First-principles data

When cubic Mo6Co6B (Fd-3m) is calculated with PBE, the largest spin moment on one atom is 0.220 μB.
When dwornikite (H2NiSO5) (ε_[001] = +2%, uniaxial) is calculated with PBE, the largest spin moment on one atom is 1.639 μB, the energy relative to the unstrained cell is 0.912 meV/atom and the uniaxial stress, positive in tension is 1.791 GPa.
We ran r2SCAN on orthorhombic Ba4La2Ni6O13 (Fmmm) and found that its largest spin moment on one atom is 1.600 μB.
We ran PBEsol on calcite-type manganese carbonate and found that its largest spin moment on one atom is 4.361 μB. In the lab, it shows an ordered moment of 5 μB (calcite, for Mn).
When monoclinic vanadium(II) chloride (C2/m) is calculated with optB88-vdW, the largest spin moment on one atom is 2.506 μB.
When rhombohedral TiFeCl6 (R3) is calculated with rVV10, the largest spin moment on one atom is 3.495 μB.
When orthorhombic Ba2CoGa3 (Fmmm) is calculated with PBE, the largest spin moment on one atom is 0.920 μB.
When orthorhombic GdCr4Cu3O12 (Immm) is calculated with PBE+U, the largest spin moment on one atom is 6.840 μB.
We ran PBE+U on monoclinic Cs3MnO3 (P21/c) and found that its largest spin moment on one atom is 3.760 μB.
When CoAl2F9 (Cmcm) is calculated with r2SCAN, the largest spin moment on one atom is 3.230 μB.
We ran PBE on KCuCrN2 (P-4m2) and found that its largest spin moment on one atom is 1.998 μB.
We ran PBE+U on orthorhombic manganese silicon nitride (Pna21) (+4.5% shear, axes [100] and [001]) and found that its largest spin moment on one atom is 4.459 μB.
When tetragonal CaVS3 (P4mm) is calculated with PBE, the largest spin moment on one atom is 1.045 μB.
We ran HSE06 on tetragonal TiVO4 (I-4m2) (starting structure Pmn2_1) and found that its largest spin moment on one atom is 0.868 μB.
We ran r2SCAN on CsNiMo2O8 (P-3) and found that its largest spin moment on one atom is 1.830 μB.
We ran r2SCAN on NiAs-type manganese selenide (P63/mmc) and found that its largest spin moment on one atom is 4.327 μB.